First-principles data

SrLa4Pd4 (I4/m) by DFT (r2SCAN) → interband imaginary permittivity ε″ at 0.5 eV 53, interband imaginary permittivity ε″ at 0.75 eV 32, interband imaginary permittivity ε″ at 1 eV 31, interband imaginary permittivity ε″ at 1.25 eV 33, interband imaginary permittivity ε″ at 1.5 eV 22, interband imaginary permittivity ε″ at 2 eV 9.2